Simulation summary

According to PBE+D3(BJ), W₄S₇Te (space group P3m1) (-1.5% uniaxial strain along [11-20]) has a volume per atom of 18.0 A^3/atom. At the PBE level, Ga₂BSb₃ (space group P3m1) (at 1.5 GPa) shows a volume per atom of 25.3 A^3/atom. According to PBEsol, CoPt₂Cu (space group R3m) has a formation energy per atom of 0.01 eV per atom. According to r²SCAN, 2H-WSSe has a reciprocal of the direction-averaged inverse hole effective mass of 0.673 m_e. According to PBEsol, AuSn4 (space group Ccce) (on the lattice of PtSn4) has a density of states within about 0.2 eV of the Fermi energy of 0.421 states/eV per atom. At the LDA level, AgIn (space group Pm) (+1.6% biaxial strain in the (001) plane, other dimensions held) shows a density of states within about 0.2 eV of the Fermi energy of 0.319 states/eV per atom. At the r²SCAN level, Pb₅Ge₁₁ (space group P3m1) (+3% biaxial strain in the (0001) plane, other dimensions held) shows a direction-averaged in-plane stress σ_ip (positive for tension) of 3.082 GPa. According to PBEsol, BaCaZr₂O₆ (space group Amm2) has an effective mass of electrons of 0.73 m_e.